BaY2S4 (space group Cmcm) by r2SCAN+rVV10 => modulus of rigidity (G) 34.3 GPa, modulus of elasticity in tension 87.7 GPa, Poisson's ratio 0.28, calculated density 4.10 g/cm^3, B 66.7 GPa, A^U 0.39 [lab value: BaY2S4 (CaFe2O4 type, Pnma): density 4.03 g/cm³ (X-ray density)]
Sc2Ir3ZnSi4 (space group P-4m2) by r2SCAN => modulus of rigidity (G) 40.2 GPa, modulus of elasticity in tension 112 GPa, Poisson's ratio 0.39, calculated density 8.87 g/cm^3, B 164 GPa, A^U 0.47
Zn3WN4 (space group Pmn21) by r2SCAN => modulus of rigidity (G) 66.6 GPa, modulus of elasticity in tension 176 GPa, Poisson's ratio 0.32, calculated density 7.43 g/cm^3, B 162 GPa, A^U 0.08
BaRuInGa2 (space group P4/mmm) by r2SCAN => modulus of rigidity (G) 40.9 GPa, modulus of elasticity in tension 104 GPa, Poisson's ratio 0.27, calculated density 6.73 g/cm^3, B 75.7 GPa, A^U 2.6
Ba3(PO4)2 (space group R-3m) by r2SCAN => modulus of rigidity (G) 37.3 GPa, modulus of elasticity in tension 96.9 GPa, Poisson's ratio 0.30, calculated density 5.22 g/cm^3, B 80.3 GPa, A^U 0.50 [lab value: density 5.25 g/cm³]
V2CP MAX phase by r2SCAN => modulus of rigidity (G) 164 GPa, modulus of elasticity in tension 400 GPa, Poisson's ratio 0.22, calculated density 5.46 g/cm^3, B 237 GPa, A^U 0.31 [lab value: density 5.38 g/cm³]
MgNi7 (space group Fm-3m) by r2SCAN => modulus of rigidity (G) 87.6 GPa, modulus of elasticity in tension 226 GPa, Poisson's ratio 0.29, calculated density 8.18 g/cm^3, B 181 GPa, A^U 1.3
CrNi9Zn2 (space group P4/mmm) by r2SCAN => modulus of rigidity (G) 93.9 GPa, modulus of elasticity in tension 243 GPa, Poisson's ratio 0.29, calculated density 8.97 g/cm^3, B 194 GPa, A^U 1.1
Zr9Mo4Fe (space group P6_3/mmc) by r2SCAN => modulus of rigidity (G) 35.2 GPa, modulus of elasticity in tension 96.2 GPa, Poisson's ratio 0.37, calculated density 7.42 g/cm^3, B 120 GPa, A^U 0.04
Hf3Pt4 (space group R-3) by r2SCAN => modulus of rigidity (G) 40.2 GPa, modulus of elasticity in tension 113 GPa, Poisson's ratio 0.41, calculated density 17.6 g/cm^3, B 202 GPa, A^U 0.90
LiCa3Si2N5 (space group C2/c) by r2SCAN => modulus of rigidity (G) 68.6 GPa, modulus of elasticity in tension 172 GPa, Poisson's ratio 0.25, calculated density 3.11 g/cm^3, B 110 GPa, A^U 0.77
Ag2WSe4 (space group I-42m) by r2SCAN+rVV10 => modulus of rigidity (G) 14.3 GPa, modulus of elasticity in tension 35.8 GPa, Poisson's ratio 0.26, calculated density 6.38 g/cm^3, B 21.5 GPa, A^U 1.2